DFT results

Compound  Space group  System  Theory  Remark  Result
As3 Ga6 P2 Sb1  P$\bar{4}$m2  under biaxial strain of +3% in the (001) plane, other dimensions fixed  GFN1-xTB (tight binding)  -  softest optical mode frequency at q = 0 (negative if unstable) 37.77 cm^-1
Au1 Mg1 Pt1 Ti1  F$\bar{4}$3m  -  DFT-HSE06  doubtful: it includes the strain energy of another functional's geometry  E$_{form}$ -0.7 eV/atom
Ca2 O6 Sc1 Ta1  P4/mmm  -  SOGGA  -  C$_{33}$ 373.7 GPa; C$_{44}$ 70.42 GPa; ν$_H$ 0.268; polycrystalline longitudinal elastic wave velocity v$_l$ 7.470 km/s; aggregate shear-wave velocity V$_S$ 4.203 km/s; Debye temperature derived from elastic moduli 595.7 K
Zr2Au3  P4/nmm  -  HSE12s  -  electronic density of states near the Fermi level (within about 0.2 eV) 0.340 states/eV per atom